1. ScInN2 (R-3m), Hf substituting for Sc, 1 in 7: PET-MAD-S 1.6 (machine-learned potential) substitution energy E_sub -0.1 eV
2. AlAs, Mg_Al defect, substitution level 1/16: r2SCAN (remark: doubtful) substitution energy E_sub 0.9 eV
3. Si2CGe (P3m1), P_C defect (site 3 of 4), substitution level 1/12: r2SCAN substitution energy E_sub -0.5 eV
4. TaNbW2C4 (P3m1), Sb_Nb defect, substitution level 1/4: PET-OMAD-S (machine-learned potential) substitution energy E_sub 6.2 eV
5. ZnGeP2 (P-4m2), S_P defect, substitution level 1/16: PET-MAD-S 1.6 (machine-learned potential) substitution energy E_sub -0.1 eV
6. Sn5Ge (P1), Al_Sn defect (site 8 of 10), substitution level 1/20: PBEsol substitution energy E_sub 0.3 eV
7. WMoS2Te2 (Cm), Sb_Mo defect, substitution level 1/6: LDA (remark: doubtful: it includes the strain energy of another functional's geometry) substitution energy E_sub 4.6 eV
8. CrN (I4/mmm), C_N defect, substitution level 1/16: MACE-MPA-0 (machine-learned potential) substitution energy E_sub 0.5 eV
9. TiWSi4 (F222), Zr_Ti defect, substitution level 1/6: PBE (remark: doubtful: it includes the strain energy of another functional's geometry) substitution energy E_sub 0.4 eV
10. GeBi2Te4, Br_Te defect (3-fold site) in a sheet, substitution level 1/16: LDA (remark: doubtful: it includes the strain energy of another functional's geometry) substitution energy E_sub -0.4 eV
11. Si7C (P-43m), P_C defect, substitution level 1/4: PET-MAD-S 1.6 (machine-learned potential) substitution energy E_sub -1.6 eV
12. Al3Zn (Pm-3m), Cu substituting for Al, 1 in 24: PBE substitution energy E_sub -0.1 eV